Computed values

Within PBEsol, Ba₃NiO₄ (space group R3̄c) (+2.4% uniaxial strain along [11-20]) (remark: without LO-TO splitting) is found to have an ω_max(Γ) of 597 cm^-1.
Within HSE06+D3(BJ), SbNS2F6 (space group C2/m) is found to have a lowest zone-centre optic mode frequency (negative when imaginary) of 41.97 cm^-1.